Simulation summary

[GGA-PBE] B2 MnPd (Pm-3m) (remark: not the ground state): magnetization M = 2.2 Bohr magnetons per atom